According to PBEsol, ZnCdGe2As4 in I-4, No. 82 has a C44 of 44.11 GPa, an isotropic Poisson ratio (VRH) of 0.278, a speed of sound (longitudinal, polycrystalline) of 4.452 km s⁻¹, a polycrystalline transverse sound velocity of 2.469 km s⁻¹ and a Debye temperature from elastic wave velocities of 285.3 K.
According to rev-vdW-DF2, the point defect Lu_La (next to 1 Sn and 5 Te) in SnLa5Te4 in I4/m, No. 87 (1 out of 15) (remark: doubtful: it includes the strain energy of another functional's geometry) has an energy of substitution of 1.0 eV.
According to r2SCAN+D3(BJ), Nb10Se3O in Amm2 has a density of 7.825 g/cm^3, an average distance from each atom to its closest neighbor of 2.588 angstrom, an a-axis lattice constant of 4.648 angstrom, a unit-cell parameter b of 4.644 angstrom, a lattice parameter c of 23.24 angstrom and a mean interatomic distance between oxygen and its 6 nearest neighbouring atoms of 2.490 angstrom.
At the TM level, the point defect I_Se (next to 2 Ca and 4 La) in La3CaSe4 in Cmmm, No. 65 (1 out of 16) (remark: doubtful: it includes the strain energy of another functional's geometry) shows an energy of substitution of 1.8 eV.
According to sX-LDA, a free-standing 2D crystal of MgCaSbI has an E_vac − E_CBM of 3.8 eV.
At the r2SCAN level, the point defect Br_Se in a sheet of nickel diselenide (3.12% Br-doped) shows a net spin magnetisation per cell of 1 Bohr magnetons and a maximum site-projected spin moment of 0.391 Bohr magnetons.
At the HSE06 level, the point defect Zn_Ga in Al2GaYN4 in Pm, No. 6 (1 out of 4) shows a calculated max. energy gap near E_F of 2.453 eV, a calculated occupied-unoccupied gap of 0.514 eV, a net spin magnetisation per cell of 1 Bohr magnetons and a maximum site-projected spin moment of 0.238 Bohr magnetons.
According to MACE-MPA-0 (machine-learned potential), Ca2Co2CuO5 in Amm2 has an average volume per atom of 12 Å³/atom.
At the PBEsol level, Pd6Pt2ZnCd3 in I4mm shows a Debye temperature from elastic wave velocities of 285.2 K.
According to PBEsol, the point defect S_O in AuFe3O in Cmcm, No. 63 (1 out of 6) has an energy of substitution of 1.6 eV.
According to GAM, the (001) surface of CdZrF6 in Fm-3m (4.2 Å film) (remark: doubtful: it includes the strain energy of another functional's geometry) has a surface energy of 0.3 J/m^2.
At the PBEsol level, the point defect Mg_Co in B2 cobalt monosilicide (1 out of 16) shows an a-axis lattice constant of 2.776 angstrom, a mean dopant-site bond length (CN = 8) of 2.523 angstrom and a relative variation of the volume per atom of 2.594 %.